DFT results

## hexagonal tungsten carbide (#187), vacancy-mediated migration of Be, on the W sublattice, in a pair with one W vacancy
r2SCAN results
Bader charge of Be (at the transition state): 1.65 e
magnetic moment of Be (at the transition state): 0 μB
relaxation volume (at the transition state): -1.4 Å³
shortest Be-C distance (at the transition state): 1.93 Å

## hexagonal tantalum disilicide (#180), Be_i migration
r2SCAN results
Bader charge of Be (in the lowest state): 1.31 e
magnetic moment of Be (in the lowest state): 0 μB
relaxation volume (in the lowest state): 9.2 Å³
shortest Be-Si distance (in the lowest state): 2.04 Å
shortest Be-Ta distance (in the lowest state): 2.61 Å